{"formula": "amorphous indium gallium zinc oxide with an atomic ratio of In:Ga:Zn = 1:1:4", "case": "O atom (neighbours Zn at 1.94 Å (which has 4 O), In at 2.07 Å (5 O), In at 2.11 Å (5 O); 2.54 Å from the defect) at interstitial H (charge -1; as H on metal; nearest metals Ga at 1.6 Å, In at 2.2 Å, Zn at 2.5 Å, In at 3.4 Å and Ga at 3.5 Å)", "xc": "r2SCAN meta-GGA", "remark": "not checked against measurements; a learned potential made the glass; usually not the lowest form at this charge; includes a lasting rearrangement of the glass; without the cell's charged background, about 0.2 eV higher per unit of positive charge; with the core hole its sign may differ", "initial-state O 1s core-level shift (CLS) from the mean O binding energy in the defect-free film [eV]": -0.43, "defect-induced initial-state shift in the O 1s binding energy of the same atom [eV]": -0.42}
{"formula": "gaseous Mo(EtCp)", "case": "name: (ethylcyclopentadienyl)molybdenum", "xc": "ωB97M-V//ωB97X-D3(BJ)", "vertical ionization energy [eV]": 5.92}
{"formula": "amorphous InGaZnO₄ with a low mass density of 4.75 g cm⁻³", "case": "In atom (neighbours O at 2.07, 2.10, 2.14, 2.22 and 2.24 Å; nearest metal Zn at 3.17 Å; 4.54 Å from the defect) at an O vacancy (charge +1; the missing O was bonded to 2 In and 1 Ga; nearest metals Ga at 1.8 Å, In at 2.3 Å, In at 2.6 Å, Zn at 2.7 Å and Ga at 3.1 Å)", "xc": "LAK on r2SCAN geometries", "remark": "a learned potential made the glass; this form is never the stable one in HSE06", "spin-up minus spin-down s-electron count in the atomic PAW sphere [electrons]": 0.002, "p-orbital spin population in the atom's PAW sphere [electrons]": 0.001, "d-orbital spin population in the atom's PAW sphere [electrons]": 0.000}
{"formula": "sapphire (aluminum oxide)", "case": "V_{O} center, charge +1, spin 1/2, about C2 symmetry, nucleus: Al with 5 O at 1.79 to 1.96 Å, 2.94 Å from the atom with the most spin, mean of 2 alike", "xc": "HSE06 hybrid DFT", "remark": "the isotropic part lacks core polarization", "isotropic hyperfine parameter a for ²⁷Al [MHz]": 30.1, "²⁷Al anisotropic hyperfine constant b (A∥ = a + 2b) [MHz]": 5.82}
{"formula": "pentatungsten trisilicide (W₅Si₃)", "sg": "I4/mcm, No. 140", "case": "Si-rich by 0.2 at.%", "xc": "RPBE + dilute-defect thermodynamics", "remark": "the same calculation in r2SCAN missed its lab check on diffusion in compounds", "Ea,eff for V_Si-mediated diffusion along [001] at 300 °C (formation + migration) [eV]": 2.22, "Ea,eff for V_W-mediated diffusion along [001] at 300 °C (formation + migration) [eV]": 2.72, "c-axis effective activation energy for diffusion mediated by Si interstitials at 300 °C, E_f + Em [eV]": 4.58}
{"formula": "titanium monosilicide (TiSi)", "sg": "Pnma, No. 62", "case": "H interstitial migration, at the highest-energy saddle point for 3D diffusion, H coordinated by 1 Si and 2 Ti", "xc": "r2SCAN meta-GGA", "lower vibrational energy ħω of H perpendicular to the migration path (host atoms fixed) [meV]": 137, "upper local-mode energy ħω_⊥ of hydrogen transverse to the path (frozen host) [meV]": 252}
{"formula": "isolated neutral P–Re diatomic system", "case": "for the lowest-energy unrestricted determinant found", "xc": "scalar-relativistic r2SCAN", "number of spin-up minus spin-down electrons with the atoms 0.6 Å apart": 0.00, "number of spin-up minus spin-down electrons with the atoms 0.7 Å apart": 2, "number of spin-up minus spin-down electrons with the atoms 0.8 Å apart": 2, "number of spin-up minus spin-down electrons with the atoms 0.9 Å apart": 0.00, "number of spin-up minus spin-down electrons with the atoms 1 Å apart": 0.00, "number of spin-up minus spin-down electrons with the atoms 1.1 Å apart": 0.00}
{"formula": "hydroxylated β-Ga₂O₃(010) surface (5.8 terminal OH nm⁻², 5.8 bridging OH nm⁻²)", "case": "reaction O-H* + SiMe3(NMe2) → O-SiMe3* + HNMe2 (first ligand exchange), cell cross-section 1.37 nm² parallel to the surface", "xc": "rev-vdW-DF2//r2SCAN+rVV10", "remark": "not checked against measurements", "adsorption energy prior to reaction, negative for binding [eV]": -0.87, "reaction energy ΔE, separated reactants → separated products [eV]": -0.86}
{"formula": "germanium (Ge)", "case": "Geᵢ center, at the measured lattice, charge +1, spin 1/2, about Cs symmetry, nucleus: Ge with 4 Ge at 2.41 to 2.55 Å, part of the defect and with the most spin", "xc": "r2SCAN on HSE06 geometries", "remark": "this charge is never the stable one", "N↑ − N↓ in the atom's Voronoi cell [electrons]": 0.380}
{"formula": "CaTiO₃ with the perovskite structure", "case": "Pm phase under (001) epitaxial strain of -2%", "xc": "DFT (PBEsol)", "remark": "not checked against measurements", "lowest Γ-point optical phonon frequency (20-atom cell, no LO-TO splitting) [cm^-1]": 124, "maximum optical phonon frequency at Γ (20-atom cell, LO–TO splitting neglected) [cm^-1]": 824}
{"formula": "beta-silicon nitride", "case": "C_{Si} center, ground-state configuration in each charge state", "xc": "HSE06 hybrid DFT", "remark": "not checked against measurements", "lowest principal elastic dipole moment at charge -2 and EF = Ev (positive sign: defect expands the lattice) [eV]": -8.5, "intermediate principal value of the elastic dipole tensor (positive = expansive) for charge state -2, Fermi level at the VBM [eV]": -6.8, "highest elastic dipole principal value for the defect with charge -2, Fermi level at the top of the valence band (expansion positive) [eV]": 6.7}
{"formula": "amorphous In-Ga-Zn oxide (In:Ga:Zn = 4:2:3)", "case": "O atom (bonded to 2 In and 1 Ga; 2.79 Å from the defect) at an O vacancy holding two H (charge +2; as one H on metal and a hydroxyl; the missing O was bonded to 4 In; nearest metals In at 2.1 Å, In at 2.3 Å, In at 2.6 Å, In at 2.6 Å and In at 3.3 Å)", "xc": "r2SCAN meta-GGA", "remark": "such values missed their lab check; a learned potential made the glass", "¹⁷O quadrupolar coupling constant C_Q [MHz]": 5.12, "quadrupolar asymmetry": 0.24}
{"formula": "gaseous CoCp(CO)(NMe3)", "xc": "PBE0-D3(BJ)", "remark": "a ground state's spin is unsure", "E(singlet) − E(triplet) [kJ mol⁻¹]": 17.3}
{"formula": "cubic In₂O₃ (Ia-3) doped with 1.9×10²¹ cm⁻³ Hf (6.25% of the In sites)", "case": "neutral dopant in a periodic supercell, site coordinated by 6 O, undoped r2SCAN lattice parameters, site symmetry 2, without SOC", "xc": "LAK on r2SCAN geometries", "remark": "not checked against measurements; another form is close in energy, and other methods may prefer it", "Fermi energy above the conduction band edge for jellium doping of the pure host to the same electron density [eV]": 1.660}
{"formula": "dissociation of adsorbed OH into adsorbed H and O on Ru(0001)", "xc": "harmonic transition-state theory on RPBE//rev-vdW-DF2", "log10(kf/s⁻¹) at 200 °C": 4.2, "log10(kf/s⁻¹) at 300 °C": 5.7, "log10(kf/s⁻¹) at 400 °C": 6.8, "lg(k_rev/s⁻¹) at 300 °C, site-normalised, unit coverages": -0.5}
{"formula": "amorphous indium gallium zinc oxide with an atomic ratio of In:Ga:Zn = 2:1:2", "case": "O atom (neighbours In at 2.05 Å (which has 6 O), In at 2.14 Å (5 O), In at 2.17 Å (4 O); 2.58 Å from the defect) at an O vacancy holding two H (charge 0; as two H on metals; the missing O was bonded to 2 In and 2 Zn; nearest metals In at 2.2 Å, In at 2.2 Å, Zn at 2.6 Å, Zn at 3.1 Å and In at 3.7 Å)", "xc": "r2SCAN ΔSCF", "remark": "not checked against measurements; a learned potential made the glass", "ΔBE(O 1s) relative to the O mean in the defect-free film [eV]": -0.78}